YMg₂Ga₄ in C2/c | r2SCAN | resistivity–mean free path product along the worst axis: 31.5 ×10⁻¹⁶ Ω m²
Mg₂Ru₂In in Cmmm | r2SCAN | resistivity–mean free path product along the worst axis: 52.2 ×10⁻¹⁶ Ω m²